[r2SCAN+rVV10] Nd2Mg3Te5 (P3m1) (remark: 4f moments left out): magnetic moment per atom = 0.00 μ_B/atom
[r2SCAN+rVV10] Mn2Ni5Pd (I4/mmm): magnetic moment per atom = 1.38 μ_B/atom
[r2SCAN meta-GGA] CeNiPd8 (P4/m): average volume per atom = 15.7 Å3/atom
[HSE06 hybrid DFT] yttrium fluoride (P-3m1): calculated minimum direct band gap = 10.01 eV, density = 4.13 g cm⁻³, decomposition energy (negative if stable) = 30 meV/atom [measured: YF3 (Pnma): density = 5.069 g/cm³]